Calculated properties

| Formula | Space group | Theory | Remark | Result |
|---|---|---|---|---|
| NiFe5Cr2 | I4/mmm, tetragonal | PET-OMat-S (machine-learned potential) | - | shear modulus (VRH average) 90.83 GPa; Young's modulus (Voigt–Reuss–Hill average) 213.1 GPa; C11 274.8 GPa; C12 -21.86 GPa; C13 75.19 GPa; C33 171.2 GPa |
| TiIr2 | Cmcm | SevenNet-0 (machine-learned potential) | doubtful: it relaxed to a cell whose proportions differ from the given one's by over 8% | shear modulus (VRH average) 41.32 GPa; Young's modulus (Voigt–Reuss–Hill average) 118.2 GPa; Poisson's ratio (Voigt–Reuss–Hill average) 0.430; longitudinal sound velocity vl (polycrystalline) 4.553 km/s; transverse acoustic velocity vT in polycrystalline form 1.592 km/s; Debye temperature from elastic constants 220.1 K |